[HISS] β-Si3N4 in #176, substitutional Y on the Si site (Y(Si)), M_tot = 2 μ_B at q = +1, M_tot = 1 μ_B at q = 0 (remark: it has rearranged away from the named sites; such values missed their lab check): vertical optical emission energy, conduction band to defect, charge +1 before capture = 4.82 eV, vertical valence-band-to-defect transition energy, initial charge +1 = 1.80 eV
[PBE0-D3(BJ)/SMD//B3LYP-D4] oxidative attack of peracetic acid on the Ge–Si bond of Ge(OH)3–SiH3 (a cluster mimicking SiGe) in aqueous medium, microsolvated by 3 additional waters, etchant at 1 mol L⁻¹, alternative to the lowest-energy path found, oxidation in a single step (remark: this method missed its lab check; ωB97M-V's barriers for Ge and SiGe are far above those from measured etch rates): maximum Gibbs energy rise from the reactants or any minimum to a later transition state at 25 °C = 78.0 kJ/mol
[optB88-vdW//rev-vdW-DF2] TiAl3 in #139, (1 0 2) surface plane, axes: 3.8 × 3.8 × 8.6 Å (remark: not checked against measurements): WF = 4.2 eV
[a mean-field microkinetic model on rev-vdW-DF2 (worse than guessing on published processes)] AB-type thermal ALD of Ni2Si (A = Ni(CH2CHCH2)2, B = SiH4) on the Ni-terminated δ-Ni2Si(100) surface in the b < a < c cell setting, doses: 10 Pa for 2 s then 100 Pa for 10 s, with 5 s purges (remark: this model missed its lab check; growth from the precursor alone may be false; the precursor already loosens a ligand as it lands; the model has no sink for the precursor's carbon, so any that stays limits growth; saturation is unsure, as dense layers rebuild the surface; self-limited growth, off the film's composition, with solid C favoured): net growth per cycle of nickel at a deposition temperature of 100 °C = 2.5 atoms/nm², net growth per cycle of silicon at a deposition temperature of 100 °C = 5.0 atoms/nm²
[r²SCAN+rVV10] a-SiO2 slab with 4.1 surface OH per nm², reaction O-H* + HfCp(NMe2)3 → O-Hf(C5H5)(NMe2)2* + HNMe2 (HfCp(NMe2)3 = (cyclopentadienyl)tris(dimethylamido)hafnium) at a full inhibitor layer of 2,2,6,6-tetramethyl-3,5-heptanedione (enol) (bound by Hthd + OH* → C11H19O2* + H2O; 1.4 per nm²), surface cell area 1.45 nm² (remark: one patch of a glass that a learned potential made; the reference layer relaxed to a lower form; the slab has a lower form): transition-state H–N distance (reacting atoms) = 1.05 angstrom, transition-state Hf–O distance (reacting atoms) = 3.00 angstrom, transition-state O–H distance (reacting atoms) = 1.68 angstrom, transition-state Hf–N distance (reacting atoms) = 2.26 angstrom
[ωB97X-D3(BJ)] gaseous Cu(OH)(Me-amd)⁺, triplet, cation of: (N,N'-dimethylacetamidinato)(hydroxo)copper (remark: a ground state's spin is unsure): distance between the copper and oxygen atoms = 1.742 angstrom, center-to-ligand Cu-N separation = 2.015 angstrom, θ(N–Cu–N) = 64 °, θ_min(N–Cu–O) = 147 °, θ_max(N–Cu–O) = 148 °
[transition-state theory on HSE06-D3(BJ)//r²SCAN+rVV10] amorphous WO3 with 4.1 OH per nm² (a model of tungsten's native oxide), reaction [C2H3O2]* + Ru(tmm)(CO)3 → [C2H3O2]Ru(tmm)(CO)2* + CO (Ru(tmm)(CO)3 = tricarbonyl(trimethylenemethane)ruthenium) at a full inhibitor layer of acetic acid (bound by AcOH + OH* → C2H3O2* + H2O; 3.4 per nm²), 1.46 nm² cell, gas at 10 Pa (remark: not checked against measurements; an unconfirmed saddle; one patch of a glass that a learned potential made; with estimated vibrations): log10 of the site-normalized net reaction rate in s⁻¹ at 150 °C, with competing channels neglected = -16.3, log10 of the site-normalized net reaction rate in s⁻¹ at 250 °C, with competing channels neglected = -13.3, log10 of the site-normalized net reaction rate in s⁻¹ at 350 °C, with competing channels neglected = -11.2
[transition-state theory on r²SCAN+rVV10] Si(100)-2×1:H, with a single H on every dimer atom, reaction Si-H* + GeH4 → Si-GeH3* + H2, 1.18 nm² periodic slab, gas held at 10 Pa (remark: this method missed its lab check on sticking probabilities; a lower path may exist; an upper limit; with estimated vibrations): log10 of the site-normalized net reaction rate in s⁻¹ at 150 °C, with competing channels neglected = -23.3, log10 of the site-normalized net reaction rate in s⁻¹ at 250 °C, with competing channels neglected = -18.4, log10 of the site-normalized net reaction rate in s⁻¹ at 350 °C, with competing channels neglected = -15.1, log10 of the site-normalized net reaction rate in s⁻¹ at 450 °C, with competing channels neglected = -12.6